Computed values

In2O3 (Ia-3) with Ce on 6.25% of the In sites (1.9×10²¹ cm⁻³) (periodic array of neutral dopants, site beside 6 O, at the undoped r2SCAN lattice, site symmetry 2, no spin-orbit coupling) was studied in HSE06 on r2SCAN geometries (remark: not checked against measurements; another form is close in energy, and other methods may prefer it; dopant states pin the Fermi level, so the carrier count is an estimate), where its Fermi energy EF above the conduction-band minimum (CBM) equals 0.603 eV.
Cleavage fracture on (11-20) planes in elemental bismuth (R-3m) (A7 lattice, split between adjacent planes of atoms spaced 2.27 Å apart) was studied in r2SCAN+rVV10 on r2SCAN geometries (remark: not checked against measurements; may depend on the slab's thickness), where its relaxed cleavage energy (sum over both faces, 1×1 cell) equals 1.22 J m⁻².
The band of the Si-O stretch of OH bonded to Si (mixed with the motion of the slab's own bonds; the higher in wavenumber of 2 such; 2 modes per cell) at the reacting site after the step O-Hf(C5H5)(OH)2* + H2O → O-Hf(OH)3* + CpH (earlier: HfCp(NMe2)3 binds at O-H and loses NMe2 as HNMe2, then H2O replaces the grafted group's NMe2 with OH, releasing HNMe2 (twice)) on low-cristobalite SiO2(101) (single-silanol coverage: 4.9 nm⁻²) (in-plane cell area of 1.6 nm²) was studied in rev-vdW-DF2 (remark: such values missed their lab check in r2SCAN+rVV10; the product may have lower forms), where its intensity-weighted mean harmonic frequency equals 938 cm^-1.
cobalt thermal ALD on the Co(0001) surface by alternating CoH(PF3)4 and O3 pulses (doses: 10 Pa for 2 s then 100 Pa for 10 s, with 5 s purges) was studied in a mean-field microkinetic model on optB88-vdW//rev-vdW-DF2 (worse than guessing on published processes) (remark: this model missed its lab check; no growth of Co, with solid Co3O4 favoured; that may be false, as this functional puts deposition too far uphill; the precursor alone deposits more if its residues can form a compound), where its net number of Co atoms deposited per unit area per cycle at 300 °C equals 0.00 atoms/nm² and its net number of Co atoms deposited per unit area per cycle at 400 °C equals 0.00 atoms/nm².
Within RPBE + harmonic transition-state theory on rescaled rev-vdW-DF2 geometries and vibrations, inward diffusion of H at the Al-terminated Al3Ti(110) surface (the most weakly bound atom of an adsorbed layer of 10.0 H atoms/nm² (7 per cell), with the others left on the surface, from its most stable site on the surface to that up to 2.15 Å deep, no tunneling) (remark: not checked against measurements) is found to have a log₁₀[k(200 °C)/s⁻¹] of 7.9, a log₁₀[k(300 °C)/s⁻¹] of 8.8 and a log₁₀[k(400 °C)/s⁻¹] of 9.4.
polar orthorhombic (Pca21) HfO2 with Ca on 3.12% of the cation sites and Mo on 3.12% of the cation sites (stress-free, one quasi-random Hf30CaMoO64 cell) was studied in HSE06, where its direction-averaged clamped-strain static permittivity equals 22.6, its static dielectric constant for E ∥ a (long axis), clamped cell equals 19.3, its εb at fixed strain (static) equals 24.1 and its static k value along the polar c axis at fixed strain equals 24.4.
Within HSE06, a H–Ca defect pair (H_i–Ca_Zr) in monoclinic zirconium(IV) oxide (P2_1/c) (charge 0, spin 1/2, about C1 symmetry, nucleus: Ca with 1 H at 2.21 Å and 7 O at 2.22 to 2.50 Å, part of the defect, 2.5 Å from the atom with the most spin) (remark: this charge is never the stable one) is found to have a quadrupole coupling constant e²qQ/h of ⁴³Ca of -1.58 MHz, a η of 0.84, a site spin magnetisation (Voronoi-cell integration) of 0.006 electrons, an atomic p spin population ρp (PAW sphere) of 0.002 electrons and a d-projected spin magnetization within the atom's PAW sphere of 0.002 electrons.
A surface O atom (bonded to 3 Al, and to Zr of the adsorbate; 2.4 Å below the adsorbate-free surface's top heavy atom) beside the adsorbed product of the step O-H* + Zr(NMe2)4 → O-Zr(NMe2)3* + HNMe2 on chlorinated alpha-Al2O3 (0001) with 5.1 terminal Cl per nm² plus 5.1 bridging OH per nm² (at a coverage of 0.73/nm²) was studied in HSE06 ΔSCF on r2SCAN+rVV10 geometries (remark: its lab check passed, but had no case like this; the product may have lower forms), where its O 1s binding energy (referenced to the vacuum level of the adsorbate-free surface, calibrated to one measured line) equals 538.18 eV and its EB(O 1s) − EB(substrate O 1s) equals 0.10 eV.
Within rev-vdW-DF2, the reaction HI* → H* + I* on Ru(0001) precovered with 2.9 CH2CHCH2 per nm² (1.02 nm² cell) (remark: this method missed its lab check on clean surfaces' barriers) is found to have an activation barrier relative to the adsorbed reactant of 0.19 eV and a reverse activation energy relative to the separately adsorbed products of 2.51 eV.
An In atom (bonded to 5 O at 2.05 to 2.24 Å) in amorphous In-Ga oxide (In:Ga = 1:2) (defect-free, quenched sample 6) was studied in r2SCAN (remark: such values missed their lab check, which had only other elements; a learned potential made the glass), where its C_Q (e²qQ/h) of ¹¹⁵In equals -282 MHz and its quadrupole asymmetry parameter η equals 0.89.
gaseous MoCl5(hmds) (name: (bis(trimethylsilyl)amido)pentachloromolybdenum) was studied in ωB97X-D3(BJ), where its zero-point vibrational energy (ZPVE) equals 6.553 eV.
One impact of a neutral 35 eV Ar atom on bare TiN(100) (incident along the normal, aimed at a point 0.1 Å from the highest atom, which is N, on a line that passes 0.10 Å from N at the top and 0.10 Å from Ti 2.2 Å below the top, slab at 0 K, at the moment of the greatest force on the projectile) was studied in r2SCAN molecular dynamics (remark: one trajectory, not a mean), where its force F exerted on the projectile equals 23.2 eV/Å, its distance between the projectile and the nearest N atom equals 1.56 angstrom, its projectile depth below the topmost host atom (negative if above) equals -0.78 angstrom and its projectile kinetic energy Ek equals 9.80 eV.
Within r2SCAN, an added Rh atom in a-SiBCN (8% H) (charge state +1, EF at midgap, averaged over the lowest-energy site of each cell) (remark: not checked against measurements; the glass is a bond-switching model; the guest binds to a flaw of the glass in some cells; charge or spin leaves the guest in some cells; an electronic state is unsure; the glass settled further in some cells) is found to have an insertion energy relative to bulk Rh of 0.16 eV and a formation energy with μ_Rh set to the energy of an isolated Rh atom of -5.24 eV.
Y on Sn's site in rutile SnO2 (P42/mnm) (net spin 2 μB at charge +1 and 1 μB at charge 0) was studied in DD-r2SCAN (remark: such values missed their lab check), where its effective vibrational energy ħΩ of the charge +1 state along the +1/0 configuration coordinate equals 25 meV, its E(q = 0, Req of q = +1) − E(q = 0, Req of q = 0) equals 1.41 eV, its S (q = 0, from the q = +1 geometry) equals 43, its effective vibrational energy ħΩ of the charge 0 state along the +1/0 configuration coordinate equals 29 meV and its PL FWHM (0 K, electron capture, initial charge +1) equals 0.53 eV.
An In atom (bonded to 5 O; to 6 O without the defect; 2.14 Å from the defect) at an O vacancy (charge +2; the missing O was bonded to 3 In and 1 Ga; nearest metals Ga at 1.8 Å, In at 2.1 Å, In at 2.1 Å, In at 2.6 Å and Ga at 3.8 Å) in amorphous In-Ga oxide (In:Ga = 2:1) was studied in LAK on r2SCAN geometries (remark: such values missed their lab check, which had only other elements; a learned potential made the glass; includes a lasting rearrangement of the glass), where its C_Q (e²qQ/h) of ¹¹⁵In equals -171 MHz.
Within HSE06, a K-for-Ba substitution (KBa) in rhombohedral barium metatitanate is found to have a d_min(K–O), q = +1 of 2.54 angstrom, a K off-site displacement, q = +1 of 0.12 angstrom, a d_min(K–O), q = -1 of 2.79 angstrom and a K off-site displacement, q = -1 of 0.02 angstrom.
Within DD-PBE0 on HSE06 geometries, a Hg-for-Si substitution (HgSi) in 4H-carborundum (polytype: 4H, charge: 0, electron spin: 1, site: hexagonal Si, symmetry: ~Cs) is found to have an integrated spin density summed over all C sites of 1.67 electrons, an integrated spin density summed over all Hg sites of 0.21 electrons and an integrated spin density summed over all Si sites of 0.13 electrons.
Within optB86b-vdW on r2SCAN geometries, an Os substitutional (OsTa) in elemental tantalum (Im-3m) (remark: not checked against measurements) is found to have a heat of solution of Os from bulk osmium of -1.21 eV.
H migration by the interstitial mechanism in Ta4N5 (I4/m) (at the highest saddle for diffusion in three dimensions, H next to 2 N) was studied in r2SCAN, where its vibrational quantum of H for the lower of two modes orthogonal to the reaction coordinate (rigid host) equals 122 meV and its upper local-mode energy ħω_⊥ of hydrogen transverse to the path (frozen host) equals 248 meV.
A surface Hf atom (bonded to 6 O, and to N of the adsorbate; 2.0 Å below the adsorbate-free surface's top heavy atom) beside intact adsorbed SiH2(NMe2)2 on hydroxylated m-HfO2(-111) with terminal and bridging OH coverages of 2.3 and 2.3 nm⁻² (at a coverage of 0.76/nm²) was studied in HSE06 ΔSCF on r2SCAN+rVV10 geometries (remark: its lab check passed, but had no case like this; a bond of the surface opens; less sure for a transition metal in a compound), where its EB(Hf 4f7/2) − EB(substrate Hf 4f7/2) equals 0.41 eV.
the gas-phase abstraction SiH(CH3)3 + NH2 → Si(CH3)3 + NH3 was studied in r2SCAN-D4//ωB97X-D3(BJ) (remark: the same calculation in ωB97M-V missed its lab check on activation energies), where its enthalpy of the doublet transition state relative to the separated reactants at 298 K equals 0.2 kJ mol⁻¹.
Within HSE06 ΔSCF on r2SCAN+rVV10 geometries, a C atom (bonded to O and 2 C, and to O of the surface) of intact adsorbed hexafluoroacetylacetone (enol) on clean β-Ga2O3(010) surface (at a coverage of 0.73/nm²) (remark: its lab check passed, but had no case like this; the surface is metastable, as it has a lower form; at best metastable, as a reacted form is lower; a bond of the surface opens) is found to have a C 1s binding energy (referenced to the vacuum level of the adsorbate-free surface, calibrated to one measured line) of 294.72 eV.
Within r2SCAN on HSE06 geometries, C on B's site next to Si on B's site in BN (F-43m) (charge +1, spin 1/2, about Cs symmetry, nucleus: B with 4 N at 1.54 to 1.57 Å, 2.32 Å from the atom with the most spin, mean of 2 alike) (remark: this charge is never the stable one) is found to have a nuclear quadrupole coupling constant of ¹¹B of 0.43 MHz and a site spin magnetisation (Voronoi-cell integration) of 0.020 electrons.
As substituting for Si at the coincidence interface of tetragonal MoSi2(110) with N-terminated WC-type TaN(0001) (substitution at the most open Si site, coverage one solute per 0.71 nm², 4 and 9 surface cells matched, relative rotation 0.1°, TaN strained 2.8% and 2.5%) was studied in r2SCAN (remark: not checked against measurements; an idealized interface, with no sites tried inside the TaN), where its segregation energy relative to a substitutional site in bulk MoSi2 (negative = favorable segregation) equals -0.78 eV.
heavily doped CdTe (F-43m) with 3.12% substitution of Cd by Li ([Li] = 4.5×10²⁰ cm⁻³) (non-SOC calculation, ordered array of charge-neutral dopants, undoped r2SCAN+rVV10 cell parameters) was studied in HSE06 on r2SCAN geometries (remark: this method missed its lab check), where its calculated change in the gap between the host-like VBM and CBM on doping equals 0.048 eV.
the reaction AlCpCl* → Al(Cp)* + Cl* on Al/Ir-terminated IrAl(110) was studied in harmonic transition-state theory on optB88-vdW//rev-vdW-DF2 (remark: the same calculation in rev-vdW-DF2 missed its lab check on barriers; an adsorbate's ring lies on the surface, and has nearly left its metal), where its 200 °C forward rate constant, log10(k/s⁻¹) equals 4.2, its 300 °C forward rate constant, log10(k/s⁻¹) equals 6.0 and its 400 °C forward rate constant, log10(k/s⁻¹) equals 7.3.
Within HSE06, O_i near the Al2O3/4H-SiC(0001) interface (Al2O3/4H-SiC(000-1) C-face interface 2, 0.5 Å into the amorphous Al2O3, neighbours 3 Al at q = 0 and 4 Al at q = -2) (remark: one site in one model; includes a wider rearrangement of the stack; the defect moves or rebonds away from this site; not converged with the cell's size; its depth differs with its charge; this method missed its lab check; includes rebonding) is found to have a ΔQ (0/-2) of 17.7 amu^½ Å.
a near-interfacial V_Si center in a Si3N4-on-Si(111) stack (3.7 Å into the Si from interface 1, at a site bonded to 4 Si) was studied in HSE06 (remark: one site in one model; the defect moves or rebonds away from this site; this method missed its lab check), where its Fermi-contact term A_iso for Si-29, atom of highest spin density, q = -1 equals -441.4 MHz.
Within r2SCAN, an O atom (bonded to 3 Ga; 2.46 Å from the defect) at interstitial H (charge -1; as H on metal; nearest metals Ga at 1.6 Å, Ga at 1.7 Å, Ga at 2.7 Å, Ga at 3.1 Å and Ga at 3.1 Å) in amorphous oxide of In and Ga in the atomic ratio 1:5 (remark: such values missed their lab check; a learned potential made the glass; usually not the lowest form at this charge) is found to have a ¹⁷O quadrupole coupling constant (C_Q) of 4.84 MHz and a quadrupole asymmetry parameter η of 0.12.
Within ωB97M-V/SMD//B3LYP-D4, H3PO4 attack on Si(OH)3-OH in water with cleavage of the Si-O bond (microsolvated by 6 extra waters, 1 mol/L etchant, associative route, not the most favorable path found) (remark: this method missed its lab check) is found to have a Gibbs energy of activation at 25 °C taken as the largest increase from the reactants or any preceding minimum of 67.3 kJ mol⁻¹.
the reaction Al(hfac)(CH3)2* → Al(hfac)(CH3)* + CH3* on Al/Cu-terminated η2-CuAl(001) (axes b < c < a) (hfac: hexafluoroacetylacetonate) was studied in r2SCAN+rVV10//rev-vdW-DF2 (remark: the same calculation in rev-vdW-DF2 missed its lab check), where its activation barrier relative to the adsorbed reactant equals 0.59 eV and its transition-state level on the energy profile, with the gas-phase reactant as zero equals -2.46 eV.
the gas-phase abstraction Si(CH3)3(N(CH3)2) + CF3 → Si(CH3)3(N(CH2)(CH3)) + CHF3 was studied in transition-state theory with Eckart tunneling on ωB97M-V//ωB97X-D3(BJ), where its decadic logarithm of the fraction of reactive collisions in the infinite-pressure limit at 100 °C equals -6.3, its decadic logarithm of the fraction of reactive collisions in the infinite-pressure limit at 200 °C equals -6.1, its decadic logarithm of the fraction of reactive collisions in the infinite-pressure limit at 300 °C equals -6.0 and its decadic logarithm of the fraction of reactive collisions in the infinite-pressure limit at 400 °C equals -5.9.